DFT results

r2SCAN+rVV10 run on α-cristobalite SiO2(101) with 4.9 single silanols per nm², band of the antisymmetric Hf-O stretch of O bonded to C and Hf (one mode per cell) at the reacting site after the step O-H* + Hf(OEt)4 → O-Hf(OEt)3* + EtOH, 1.6 nm² cell (remark: the product may have lower forms) finished: average bond length for the stretching mode = 1.924 Å, Cartesian spring constant between the bonded atoms along the internuclear axis = 22.2 eV/Å², participation of the named motion in the band = 68 %
rev-vdW-DF2 run on H-terminated Si(111) (one H per surface Si atom), band of the C-C stretch of CH3 bonded to C (mixed with the rock of CH3 bonded to C; the higher in wavenumber of 2 such; 3 modes per cell) at the reacting site after the step Si-H* + Hf(NEtMe)4 → Si-Hf(NEtMe)3* + HNEtMe, 1.2 nm² cell (remark: the product may have lower forms) finished: average bond length for the stretching mode = 1.532 Å